[HSE06-D3(BJ)//r2SCAN+rVV10] α-cristobalite SiO₂(101) slab terminated by 4.9 single Si–OH groups per nm² of surface, etch step (*O)3Si(NH2) + HF(g) + H2O(g) → (*O)2SiF(NH2) + *OH + H2O(g) (HF breaking the Si-O back bond, with H2O as the proton's relay), 1.63 nm² slab model (remark: not checked against measurements; a proton is already shared or passed in the adsorbed state; other bonds change too): total binding energy of the two coadsorbed reactants relative to the free molecules and surface (negative if bound) = -1.55 eV